First-principles data

Rh/Rh(1 ML)/Ru(0001) with the overlayer pseudomorphic, single adatom was studied in r²SCAN+rVV10 (remark: this method missed its lab check on metal adatoms; the added element's arrangement is assumed), where its atomic adsorption energy with respect to the isolated atom (negative means binding) equals -4.153 eV.